| formula | symmetry | system | functional | remark | result |
|---|---|---|---|---|---|
| wurtzite BeO | P63mc | B on Be's site next to B on Be's site, charge -2, C1 symmetry, local vibrational mode: the highest of 2, shared by the defect's B and B | r²SCAN | - | share of the mode's kinetic energy (on the defect's B with the shorter distance to its nearest O) 0.48; share of the mode's kinetic energy (on the defect's B with the longer distance to its nearest O) 0.40; share of the mode's kinetic energy (on an O 1.39 Å from the defect's B) 0.07; share of the mode's kinetic energy (on an O 1.44 Å from the defect's B) 0.03; angle of the motion from the c axis (for the defect's B with the shorter distance to its nearest O) 66 degrees |
| amorphous In-Zn oxide (In:Zn = 5:1) | - | In atom (bonded to 5 O; 3.87 Å from the defect) at an O vacancy holding one H (charge +1; as H on metal; the missing O was bonded to 3 In; nearest metals In at 2.0 Å, In at 2.3 Å, In at 2.3 Å, Zn at 3.0 Å and In at 3.4 Å) | r²SCAN | such values missed their lab check, which had only other elements; a learned potential made the glass | quadrupole coupling C_Q of ¹¹⁵In 169 MHz; field-gradient asymmetry η 0.23 |